{"compound": "HgBa2Se2", "space_group": "P4_2/mcm", "method": "r2SCAN+rVV10", "heat of formation [eV atom⁻¹]": -1.80}
{"compound": "ReV2(001) surface", "space_group": "I4/mmm", "method": "DFT-LDA", "surface formation energy [J/m²]": 3.85}
{"compound": "Ag3Co3PtO8", "space_group": "P2/m", "system": "no spin", "method": "r2SCAN+U+rVV10", "crystal density [g/cc]": 8.22}
{"compound": "NaCa6O8", "space_group": "P4/nmm", "method": "r2SCAN+U", "heat of formation [eV atom⁻¹]": -2.80}
{"compound": "PbBa2TeO6(31-1) surface", "space_group": "C2/m", "method": "band alignment in G0W0 (on r2SCAN's bands)", "G0W0 ionization potential [eV]": 6.19, "E_vac − E_CBM (G0W0, most stable face) [eV]": 2.69}
{"compound": "WNa5SbSe8(001) surface", "space_group": "Pnc2", "method": "r2SCAN+rVV10", "surface formation energy [J/m²]": 0.25}
{"compound": "ZnCl2", "space_group": "P42/mnm", "method": "r2SCAN+rVV10", "electron density-of-states effective mass [m_e]": 0.37, "hole DOS mass [m_e]": 1.63, "smallest vertical gap to the next band up among states near the conduction band edge [eV]": 2.63, "minimum directional electron effective mass [m_e]": 0.34, "largest principal value of the conduction-band effective mass tensor [m_e]": 0.40, "abs(E_c↑ − E_c↓) [eV]": 0.00}
{"compound": "MoVLiO6", "space_group": "P-1", "method": "r²SCAN", "bulk modulus K [GPa]": 69}